Mg2HgZn2Te5 (Imm2), (100) surface, 8.9 Å film; HISS; electron affinity: 3.3 eV
orthorhombic Pb6SSe2Te3 (Pmm2); rev-vdW-DF2 (remark: doubtful: the cell and its end members may not have kept one structure); energy of mixing from Pb2TeSe and Pb2TeS in the Pmmm structure: 3.32 meV/atom
(001)-oriented monoclinic Cr-Pd-Au compound CrPd2Au6 surface (C2/m), 18.2 Å thick; DFT (PBEsol) (remark: not the ground state); surface energy: 1.4 J/m²
(11-20)-oriented trigonal BaBeHP surface (P3m1), 17.9 Å thick; HSE06 hybrid DFT; electron affinity: 1.9 eV
monoclinic Tl2HfSe3 (thallium hafnium selenide) (P2_1/m), two-dimensional structure, 2 monolayers; HISS+SOC; ionization potential: 4.4 eV
Mn3Pd4Zn (I4/mmm), Ga substituting for Zn, 1 in 4; r2SCAN meta-GGA; substitution energy: -0.2 eV
Pb3SSe2 (P-3m1); LAK; computed smallest direct gap: 1.033 eV
Mg2AgInS4 (Cm), (010) surface, 8.1 Å film; PET-OMat-S (machine-learned potential); surface energy: 0.4 J/m²
(10-10)-oriented hexagonal Pt-Ag compound PtAg5 surface (P-62m), 8.5 Å thick; r²SCAN+SOC (remark: doubtful: it includes the strain energy of another functional's geometry); surface energy: 1.1 J/m²
(10-11)-oriented rhombohedral Ir-Ni compound Ir2Ni3 surface (R-3m), 4.5 Å thick; DFT-LDA; density of states within about 0.2 eV of the Fermi level: 2.116 states/eV per atom; spin polarisation near the Fermi level: -33.04 %; largest spin moment on one atom: 0.674 μB
A15 Mo3Si (Pm-3n), Au substituting for Si, 1 in 8; DFT (PBEsol); lattice constant a: 4.879 Å; mean distance from the doped site to its 12 nearest neighbours: 2.776 Å; change in volume per atom: 1.102 %
hexagonal perovskite Ba5O15Ta4, As dopant on an O site (site 3 of 3), sublattice concentration 1/15; r2SCAN meta-GGA; lattice constant a: 6.023 Å; lattice constant c: 12.21 Å; mean distance from the doped site to its nearest neighbour: 2.534 Å; change in volume per atom: 7.652 %
trigonal Ti-Mn compound TiMn3 (P3m1), neutral Mn-site vacancy (site 4 of 5), 36-atom host supercell, Mn-rich regime; DFT (PBEsol); defect formation energy: 2.4 eV
(010)-oriented orthorhombic ordered In0.5Al0.5S surface (Ima2), 18.0 Å thick; HSE06 hybrid DFT; surface energy: 0.4 J/m²
orthorhombic MgTe (magnesium telluride) (Pmmn), (010) slab, 14.0 Å thick; BLYP; surface energy: 0.2 J/m²
(100)-oriented tetragonal Nb-W compound Nb4W5 surface (I4/mmm), 9.6 Å thick; HISS (remark: doubtful); density of states within about 0.2 eV of the Fermi level: 0.683 states/eV per atom